According to r2SCAN+U, LiMgFeV2O8 [Cm] (element: Li) has an energy above hull after full Li removal of 85 meV per atom.
According to DFT-r2SCAN, SrZn [Cmcm] has a largest site-resolved magnetic moment of 0.03 Bohr magnetons, a saturation magnetisation μ_0M_s of 0.03 T, an absolute value of the spin polarization at E_F of 3 % and an E(lowest non-FM order) − E(FM) of 2 meV per magnetic atom.
At the r2SCAN+U level, CaFe2O4 [P-1] shows a mean atomic volume of 12.2 Å3/atom.
According to DFT-PBE, ScW2 [Fd-3m] has an E_form of 0.05 eV/atom.
At the DFT-r2SCAN level, YOs2B2 [Fddd] shows a theoretical density of 11.20 g/cm3, an E_hull (compound itself excluded from the hull) of -44 meV per atom, an atomization energy per atom of 7.09 eV/atom and a DOS at the Fermi level of 0.30 per eV per atom.
According to r2SCAN+rVV10, CuCl2 [C2/c] has an E_form of -0.77 eV/atom. Experiment gives CuCl2 (C2/m) a formation enthalpy of -220.1 kJ/mol (298 K).
According to r2SCAN+U, MnFeVO6 [P-421m] has an E_form of -1.93 eV/atom.
According to DFT-r2SCAN, KWSbO6 [C2] has a magnetization M of 0.00 μ_B/atom.